{"formula": "a-InGaZnO₄ (cooling rate 3 K/ps)", "case": "Ga atom (bonded to 4 O at 1.82 to 1.87 Å), defect-free, melt-quenched sample 5", "xc": "r2SCAN with semicore states", "remark": "such values missed their lab check; a learned potential made the glass", "⁷¹Ga quadrupole coupling constant (C_Q) [MHz]": -10.4}